Simulation summary

| formula | case | theory | remark | result |
|---|---|---|---|---|
| single gas-phase pair of neutral Kr and Au atoms | lowest state found, E(AB) − E(A) − E(B) | scalar-relativistic ωB97M-V | not checked against measurements | interatomic potential energy U(r) at r = 0.35 Å 9699.5 eV; interatomic potential energy U(r) at r = 0.4 Å 6691.6 eV; interatomic potential energy U(r) at r = 0.45 Å 4717.6 eV; interatomic potential energy U(r) at r = 0.5 Å 3353.8 eV; interatomic potential energy U(r) at r = 0.6 Å 1789.2 eV; interatomic potential energy U(r) at r = 0.7 Å 1036.2 eV |
| single gas-phase pair of neutral O and Se atoms | lowest state found, E(AB) − E(A) − E(B) | scalar-relativistic LDA | not checked against measurements | interatomic potential energy U(r) at r = 0.15 Å 9121.5 eV; interatomic potential energy U(r) at r = 0.2 Å 5231.4 eV; interatomic potential energy U(r) at r = 0.25 Å 3348.9 eV; interatomic potential energy U(r) at r = 0.3 Å 2238.9 eV; interatomic potential energy U(r) at r = 0.35 Å 1519.0 eV; interatomic potential energy U(r) at r = 0.4 Å 1058.8 eV |
| single gas-phase pair of neutral V and Nb atoms | lowest state found, E(AB) − E(A) − E(B) | scalar-relativistic CCSD(T) | not checked against measurements | interatomic potential energy U(r) at r = 0.9 Å 170.7 eV; interatomic potential energy U(r) at r = 1 Å 99.25 eV; interatomic potential energy U(r) at r = 1.1 Å 57.60 eV; interatomic potential energy U(r) at r = 1.2 Å 32.39 eV; interatomic potential energy U(r) at r = 1.3 Å 16.88 eV; interatomic potential energy U(r) at r = 1.4 Å 7.523 eV |
| single gas-phase pair of neutral Ne and Mn atoms | lowest state found, E(AB) − E(A) − E(B) | scalar-relativistic PBE0 | not checked against measurements | interatomic potential energy U(r) at r = 0.9 Å 71.64 eV; interatomic potential energy U(r) at r = 1 Å 46.54 eV; interatomic potential energy U(r) at r = 1.1 Å 29.86 eV; interatomic potential energy U(r) at r = 1.2 Å 19.29 eV; interatomic potential energy U(r) at r = 1.3 Å 12.73 eV; interatomic potential energy U(r) at r = 1.4 Å 8.145 eV |
| single gas-phase pair of neutral B and Ga atoms | lowest state found, E(AB) − E(A) − E(B) | scalar-relativistic LDA | not checked against measurements | interatomic potential energy U(r) at r = 0.35 Å 881.5 eV; interatomic potential energy U(r) at r = 0.4 Å 637.4 eV; interatomic potential energy U(r) at r = 0.45 Å 465.6 eV; interatomic potential energy U(r) at r = 0.5 Å 340.7 eV; interatomic potential energy U(r) at r = 0.6 Å 186.1 eV; interatomic potential energy U(r) at r = 0.7 Å 107.4 eV |
| single gas-phase pair of neutral Li and Ti atoms | lowest state found, E(AB) − E(A) − E(B) | scalar-relativistic ωB97M-V | not checked against measurements | interatomic potential energy U(r) at r = 0.7 Å 72.80 eV; interatomic potential energy U(r) at r = 0.8 Å 46.74 eV; interatomic potential energy U(r) at r = 0.9 Å 29.73 eV; interatomic potential energy U(r) at r = 1 Å 18.89 eV; interatomic potential energy U(r) at r = 1.1 Å 12.18 eV; interatomic potential energy U(r) at r = 1.2 Å 8.097 eV |
| single gas-phase pair of neutral Pd and Re atoms | lowest state found, E(AB) − E(A) − E(B) | scalar-relativistic MP2 | not checked against measurements; lacks spin-orbit coupling, which matters here | interatomic potential energy U(r) at r = 2.2 Å -1.214 eV |
| an isolated pair of neutral Mn and Ba atoms | lowest electronic state found, relative to the separate atoms | scalar-relativistic PBE0 | not checked against measurements | interatomic potential energy U(r) at r = 0.3 Å 8587.2 eV; interatomic potential energy U(r) at r = 0.35 Å 5797.9 eV; interatomic potential energy U(r) at r = 0.4 Å 4070.4 eV; interatomic potential energy U(r) at r = 0.45 Å 2908.5 eV; interatomic potential energy U(r) at r = 0.5 Å 2077.9 eV; interatomic potential energy U(r) at r = 0.6 Å 1118.9 eV |
| single gas-phase pair of neutral Zn and Pb atoms | lowest state found, E(AB) − E(A) − E(B) | scalar-relativistic ωB97M-V | not checked against measurements; lacks spin-orbit coupling, which matters here | interatomic potential energy U(r) at r = 1.1 Å 132.1 eV; interatomic potential energy U(r) at r = 1.2 Å 83.93 eV; interatomic potential energy U(r) at r = 1.3 Å 53.82 eV; interatomic potential energy U(r) at r = 1.4 Å 34.80 eV; interatomic potential energy U(r) at r = 1.5 Å 22.59 eV; interatomic potential energy U(r) at r = 1.6 Å 14.65 eV |
| single gas-phase pair of neutral Cu and In atoms | lowest state found, E(AB) − E(A) − E(B) | scalar-relativistic r2SCAN | not checked against measurements | interatomic potential energy U(r) at r = 0.7 Å 649.4 eV; interatomic potential energy U(r) at r = 0.8 Å 397.1 eV; interatomic potential energy U(r) at r = 0.9 Å 250.2 eV; interatomic potential energy U(r) at r = 1 Å 158.9 eV; interatomic potential energy U(r) at r = 1.1 Å 100.1 eV; interatomic potential energy U(r) at r = 1.2 Å 62.80 eV |
| single gas-phase pair of neutral He and Kr atoms | lowest state found, E(AB) − E(A) − E(B) | scalar-relativistic Hartree-Fock | the same calculation in r2SCAN missed its lab check on noble gases' repulsion below 80 eV | interatomic potential energy U(r) at r = 0.7 Å 73.91 eV; interatomic potential energy U(r) at r = 0.8 Å 49.35 eV; interatomic potential energy U(r) at r = 0.9 Å 35.19 eV; interatomic potential energy U(r) at r = 1 Å 26.24 eV; interatomic potential energy U(r) at r = 1.1 Å 19.59 eV; interatomic potential energy U(r) at r = 1.2 Å 14.62 eV |
| single gas-phase pair of neutral S and Sb atoms | lowest state found, E(AB) − E(A) − E(B) | scalar-relativistic PBE0 | not checked against measurements | interatomic potential energy U(r) at r = 0.25 Å 8594.3 eV; interatomic potential energy U(r) at r = 0.3 Å 5740.3 eV; interatomic potential energy U(r) at r = 0.35 Å 3937.8 eV; interatomic potential energy U(r) at r = 0.4 Å 2763.4 eV; interatomic potential energy U(r) at r = 0.45 Å 2001.3 eV; interatomic potential energy U(r) at r = 0.5 Å 1492.3 eV |
| single gas-phase pair of neutral Ne and Al atoms | lowest state found, E(AB) − E(A) − E(B) | scalar-relativistic ωB97M-V | not checked against measurements | interatomic potential energy U(r) at r = 0.9 Å 52.13 eV; interatomic potential energy U(r) at r = 1 Å 31.13 eV; interatomic potential energy U(r) at r = 1.1 Å 18.96 eV; interatomic potential energy U(r) at r = 1.2 Å 11.84 eV; interatomic potential energy U(r) at r = 1.3 Å 7.621 eV; interatomic potential energy U(r) at r = 1.4 Å 5.072 eV |
| single gas-phase pair of neutral Ga and Cs atoms | lowest state found, E(AB) − E(A) − E(B) | scalar-relativistic PBE0 | not checked against measurements | interatomic potential energy U(r) at r = 0.3 Å 10059.0 eV; interatomic potential energy U(r) at r = 0.35 Å 6800.4 eV; interatomic potential energy U(r) at r = 0.4 Å 4764.3 eV; interatomic potential energy U(r) at r = 0.45 Å 3347.9 eV; interatomic potential energy U(r) at r = 0.5 Å 2413.9 eV; interatomic potential energy U(r) at r = 0.6 Å 1355.7 eV |
| single gas-phase pair of neutral Cl and Fe atoms | lowest state found, E(AB) − E(A) − E(B) | scalar-relativistic MP2 | not checked against measurements | interatomic potential energy U(r) at r = 1.1 Å 36.53 eV; interatomic potential energy U(r) at r = 1.2 Å 22.92 eV; interatomic potential energy U(r) at r = 1.3 Å 13.35 eV; interatomic potential energy U(r) at r = 1.4 Å 6.917 eV; interatomic potential energy U(r) at r = 1.5 Å 2.901 eV |
| an isolated pair of neutral V and Zn atoms | lowest electronic state found, relative to the separate atoms | scalar-relativistic r2SCAN | not checked against measurements; r2SCAN's free V atom has a configuration that isn't the lowest in CCSD(T) | interatomic potential energy U(r) at r = 0.9 Å 135.1 eV; interatomic potential energy U(r) at r = 1 Å 86.20 eV; interatomic potential energy U(r) at r = 1.1 Å 55.13 eV; interatomic potential energy U(r) at r = 1.2 Å 35.57 eV; interatomic potential energy U(r) at r = 1.3 Å 23.32 eV; interatomic potential energy U(r) at r = 1.4 Å 15.49 eV |
| an isolated pair of neutral S and Y atoms | lowest electronic state found, relative to the separate atoms | scalar-relativistic Hartree-Fock | not checked against measurements | interatomic potential energy U(r) at r = 0.5 Å 1209.7 eV; interatomic potential energy U(r) at r = 0.6 Å 689.5 eV; interatomic potential energy U(r) at r = 0.7 Å 431.1 eV; interatomic potential energy U(r) at r = 0.8 Å 284.0 eV; interatomic potential energy U(r) at r = 0.9 Å 189.5 eV; interatomic potential energy U(r) at r = 1 Å 124.9 eV |
| an isolated pair of neutral H and Ta atoms | lowest electronic state found, relative to the separate atoms | scalar-relativistic r2SCAN | not checked against measurements; lacks spin-orbit coupling, which matters here | interatomic potential energy U(r) at r = 0.45 Å 173.6 eV; interatomic potential energy U(r) at r = 0.5 Å 128.0 eV; interatomic potential energy U(r) at r = 0.6 Å 72.14 eV; interatomic potential energy U(r) at r = 0.7 Å 41.98 eV; interatomic potential energy U(r) at r = 0.8 Å 24.92 eV; interatomic potential energy U(r) at r = 0.9 Å 14.73 eV |
| an isolated pair of neutral C and Hf atoms | lowest electronic state found, relative to the separate atoms | scalar-relativistic LDA | not checked against measurements; lacks spin-orbit coupling, which matters here | interatomic potential energy U(r) at r = 0.8 Å 117.1 eV; interatomic potential energy U(r) at r = 0.9 Å 66.50 eV; interatomic potential energy U(r) at r = 1 Å 37.20 eV; interatomic potential energy U(r) at r = 1.1 Å 19.41 eV; interatomic potential energy U(r) at r = 1.2 Å 8.921 eV; interatomic potential energy U(r) at r = 1.3 Å 2.566 eV |
| single gas-phase pair of neutral Tc and Sb atoms | lowest state found, E(AB) − E(A) − E(B) | scalar-relativistic CCSD(T) | not checked against measurements | interatomic potential energy U(r) at r = 1.1 Å 166.4 eV; interatomic potential energy U(r) at r = 1.2 Å 110.1 eV; interatomic potential energy U(r) at r = 1.3 Å 72.67 eV; interatomic potential energy U(r) at r = 1.6 Å 20.01 eV; interatomic potential energy U(r) at r = 1.8 Å 6.680 eV; interatomic potential energy U(r) at r = 2 Å 1.010 eV |
| single gas-phase pair of neutral Fe and Rh atoms | lowest state found, E(AB) − E(A) − E(B) | scalar-relativistic ωB97M-V | not checked against measurements | interatomic potential energy U(r) at r = 0.6 Å 1006.0 eV; interatomic potential energy U(r) at r = 0.7 Å 543.0 eV; interatomic potential energy U(r) at r = 0.8 Å 306.9 eV; interatomic potential energy U(r) at r = 0.9 Å 180.2 eV; interatomic potential energy U(r) at r = 1 Å 107.4 eV; interatomic potential energy U(r) at r = 1.1 Å 63.95 eV |
| single gas-phase pair of neutral Ti and Pt atoms | lowest state found, E(AB) − E(A) − E(B) | scalar-relativistic PBE0 | not checked against measurements; lacks spin-orbit coupling, which matters here | interatomic potential energy U(r) at r = 1.6 Å 2.644 eV; interatomic potential energy U(r) at r = 1.8 Å -2.398 eV; interatomic potential energy U(r) at r = 2 Å -3.961 eV |
| single gas-phase pair of neutral Fe and I atoms | lowest state found, E(AB) − E(A) − E(B) | scalar-relativistic CCSD(T) | not checked against measurements | interatomic potential energy U(r) at r = 2 Å 0.396 eV |
| an isolated pair of neutral O and Ir atoms | lowest electronic state found, relative to the separate atoms | scalar-relativistic MP2 | not checked against measurements; lacks spin-orbit coupling, which matters here | interatomic potential energy U(r) at r = 1.4 Å -2.396 eV; interatomic potential energy U(r) at r = 1.5 Å -4.544 eV |